Crystal; Space group; System; Theory; Remark; Total magnetic moment per atom [μB/atom]
As2FeRhSr; I-4m2, tetragonal; (100) surface, 7.9 Å thick; DFT (LDA); -; 0.3
CoNi2Al2; R-3m; -; r2SCAN+rVV10; -; 0.2
Co4NiPd; Amm2, orthorhombic; (110) surface, 4.3 Å thick; AM05; -; 1.4
Co4Pd3; Immm, orthorhombic; (100) surface, 5.2 Å thick; DFT-PBEsol; -; 1.2
AgAlCo2; P3m1, trigonal; (11-20) surface, 4.0 Å thick; DFT-PBEsol; -; 0.8
CoFeSb2Ti2; R3m, rhombohedral; (11-20) surface, 4.1 Å thick; DFT-PBEsol; doubtful: the smearing may have much effect on the result; 0.2
Fe4NiPt; P2/m, monoclinic; -; DFT-PBEsol; -; 1.8
CsNiBr3; P63/mmc; (11-20) surface, 7.4 Å film; r2SCAN+rVV10; -; 0.4